Calculated properties

Si: the Si(001) surface with 2 C and 1 O added, structure bc565f / PBEsol / energy change from the start: -2.48 eV
GaN: GaN with 1 C, 1 Mg and 1 H added, and 1 Ga and 2 N removed, structure 037d76 / PBEsol / energy change from the start: -0.41 eV
Cu: the Cu(111) surface with 2 Cu and 1 Si added, structure 19e7d8 / PBEsol / energy change from the start: -0.44 eV
SiC: 4H-SiC with 1 C, 1 N and 1 O added, and 2 Si removed, structure 439310 / r2SCAN / energy change from the start: -14.61 eV
HfO2: monoclinic HfO2 with 1 Si and 2 H added, and 1 Hf and 1 O removed, in charge state −2, structure de002d / PBEsol / energy change from the start: -2.19 eV
WS2: monolayer WS2 with 3 S removed, structure 645b14 / r2SCAN / energy change from the start: -0.41 eV
Ge: the Ge(001) surface with 1 Cl, 1 Ge, 1 S and 2 H added, structure 8100f8 / PBEsol / energy change from the start: 0.17 eV
SiO2: α-quartz with 1 C and 3 N added, and 2 O removed, structure e7e602 / PBEsol / energy change from the start: -3.72 eV
Al2O3: α-Al2O3 with 1 C and 2 H added, structure 0b9aa6 / PBEsol / energy change from the start: -3.36 eV
MoSe2: monolayer MoSe2 with 1 F, 1 Mo and 1 O added, and 1 Se removed, structure 8ea8a0 / PBEsol / energy change from the start: -0.47 eV
AlN: AlN with 1 C and 2 O added, and 2 N removed, structure c5cc3f / r2SCAN / energy change from the start: -0.51 eV
TiN: the TiN(001) surface with 1 Cl, 1 O and 1 H added, and 1 Ti removed, structure 8b2ff9 / PBEsol / energy change from the start: -0.45 eV